Calculations on Tl2(SeO3)3 (No. 14) with r2SCAN+rVV10 yield a hole effective mass at 13° from the a* axis of 12 m₀, a hole effective mass at 13° from the c axis of 23 m₀ and a m_h* (∥ b) of 27 m₀.
With r²SCAN, we obtain for Na2PuF6 (No. 71) a m_h* (∥ b) of 3.8 m₀ and an a-axis hole effective mass of 21 m₀.
Calculations on Sr2CaWO6 (No. 59) with r²SCAN yield an a-axis hole effective mass of 1.3 m₀, an effective hole mass along the crystallographic c axis of 2.2 m₀ and a m_h* (∥ b) of 8.1 m₀.
With r2SCAN+U, we obtain for Na2Li2MnO4 (No. 12) a m_h* (∥ b) of 1.3 m₀ and a hole effective mass at 6° from the normal to the ab plane of 2.5 m₀.
With r²SCAN, we obtain for Nb4SiSe8 (No. 160) an ab-plane hole mass of 3.5 m₀ and an effective hole mass along the crystallographic c axis of 48 m₀.
With r²SCAN, we obtain for CaH2P2O7 (C2/c) a m_h* (∥ b) of 3.3 m₀ and a m_h at 2° to [100] of 4.4 m₀.
With r2SCAN+rVV10, we obtain for Tl3SBr (C2/m) a hole effective mass at 4° from the normal to the ab plane of 0.85 m₀ and a m_h* perpendicular to that direction of 0.35 m₀.
Calculations on TmAgS2 (No. 109) with r²SCAN yield an ab-plane hole mass of 0.43 m₀ and an effective hole mass along the crystallographic c axis of 3.5 m₀.